{"compound": "monoclinic ordered SnTe0.25S0.75", "space_group": "#6", "method": "r2SCAN+rVV10", "elastic constant (C46) [GPa]": -1.2}
{"compound": "monoclinic lead dioxide", "space_group": "#11", "method": "r2SCAN+rVV10", "elastic constant (C44) [GPa]": 7.6, "elastic constant (C55) [GPa]": 9.0, "elastic constant (C66) [GPa]": 11.9, "elastic constant (C15) [GPa]": 1.6, "elastic constant (C25) [GPa]": 0.6, "elastic constant (C35) [GPa]": -3.5}
{"compound": "cubic IrRhTiHf", "space_group": "#216", "method": "r²SCAN", "remark": "elastically unstable", "elastic constant (C11) [GPa]": 164, "elastic constant (C12) [GPa]": 227, "elastic constant (C44) [GPa]": 39.0}
{"compound": "orthorhombic WFr3H7", "space_group": "#42", "method": "r²SCAN", "elastic constant (C44) [GPa]": 8.3, "elastic constant (C55) [GPa]": 8.5, "elastic constant (C66) [GPa]": 9.2}
{"compound": "monoclinic Mo3Er2Si4", "space_group": "#14", "method": "r²SCAN", "elastic constant (C11) [GPa]": 300, "elastic constant (C12) [GPa]": 117, "elastic constant (C13) [GPa]": 94.8, "elastic constant (C22) [GPa]": 296, "elastic constant (C23) [GPa]": 88.8, "elastic constant (C33) [GPa]": 330}
{"compound": "monoclinic Pd2Co2ZrHf2As4", "space_group": "#6", "method": "r²SCAN", "elastic constant (C11) [GPa]": 204, "elastic constant (C12) [GPa]": 99.2, "elastic constant (C13) [GPa]": 95.2, "elastic constant (C22) [GPa]": 225, "elastic constant (C23) [GPa]": 114, "elastic constant (C33) [GPa]": 249}
{"compound": "orthorhombic Fe13Si3", "space_group": "#38", "method": "r²SCAN", "elastic constant (C44) [GPa]": 40.9, "elastic constant (C55) [GPa]": 104, "elastic constant (C66) [GPa]": 109}
{"compound": "tetragonal ZnZrSc2", "space_group": "#123", "method": "r²SCAN", "elastic constant (C11) [GPa]": 124, "elastic constant (C12) [GPa]": 43.3, "elastic constant (C13) [GPa]": 57.8, "elastic constant (C33) [GPa]": 107, "elastic constant (C44) [GPa]": 61.8, "elastic constant (C66) [GPa]": 41.2}
{"compound": "tetragonal PtTi5Sb2", "space_group": "#140", "method": "r²SCAN", "elastic constant (C11) [GPa]": 242, "elastic constant (C12) [GPa]": 101, "elastic constant (C13) [GPa]": 68.5, "elastic constant (C33) [GPa]": 243, "elastic constant (C44) [GPa]": 48.1, "elastic constant (C66) [GPa]": 83.2}
{"compound": "TlCoCl3", "space_group": "P63/mmc", "method": "r2SCAN+U", "remark": "elastically unstable", "elastic constant (C11) [GPa]": 42.2, "elastic constant (C12) [GPa]": 17.4, "elastic constant (C13) [GPa]": 9.9, "elastic constant (C33) [GPa]": 60.5, "elastic constant (C44) [GPa]": -1.8}
{"compound": "monoclinic lead phosphate", "space_group": "#15", "method": "r²SCAN", "elastic constant (C11) [GPa]": 49.3, "elastic constant (C12) [GPa]": 29.7, "elastic constant (C13) [GPa]": 19.9, "elastic constant (C22) [GPa]": 87.7, "elastic constant (C23) [GPa]": 43.4, "elastic constant (C33) [GPa]": 91.9}
{"compound": "SrMgPt2Al", "space_group": "I-4m2", "method": "r²SCAN", "elastic constant (C11) [GPa]": 122, "elastic constant (C12) [GPa]": 61.8, "elastic constant (C13) [GPa]": 78.3, "elastic constant (C33) [GPa]": 140, "elastic constant (C44) [GPa]": 34.2, "elastic constant (C66) [GPa]": 33.2}